Calculated properties

| formula | space group | case | theory | remark | result |
|---|---|---|---|---|---|
| L12 MgAg3 | - | r2SCAN structure | r2SCAN + spin-orbit coupling + Boltzmann transport with a constant mean free path | not checked against measurements | transverse ordinary magnetoresistance Δρ/ρ_0 (three-axis mean, B × mean free path = 100 T·nm) 2.5 %; transverse ordinary magnetoresistance Δρ/ρ_0 (three-axis mean, B × mean free path = 1000 T·nm) 40 %; orbital Δρ_∥/ρ_0 averaged over three axes at Bℓ = 100 T·nm 1.1 %; orbital Δρ_∥/ρ_0 averaged over three axes at Bℓ = 1000 T·nm 14 % |
| YAl3N4 | Cm | Mn on Y's site, an ordered alloy | r2SCAN with HSE06 band edges | less sure for a partly filled d or f shell; the host's gap may be too narrow; this method missed its lab check | trap level E_t − E_v (+2/+1) 1.08 eV; trap depth E_c − E_t (+2/+1) 2.63 eV; trap level E_t − E_v (+1/0) 1.77 eV; trap depth E_c − E_t (+1/0) 1.94 eV; trap level E_t − E_v (0/-1) 2.42 eV; trap depth E_c − E_t (0/-1) 1.29 eV |